crystal; symmetry; system; functional; calculated minimum direct band gap [eV]
BiSbTe3; Cc; at 1 GPa; HSE06@PBE; 0.838